Computed values

r2SCAN molecular dynamics run on GaSb [F-43m], recoiling Sb atom, bonded to 4 Ga, 144-atom cell at 0 K, kicked about 3° off [111], 68° from pointing at a bonded neighbour, on a line that passes 2.3 Å from the Ga atom 4.5 Å ahead (remark: not checked against measurements; may depend on what counts as a vacant site) finished: threshold displacement energy (for a Frenkel pair, not necessarily of the struck atom) = 13.7 eV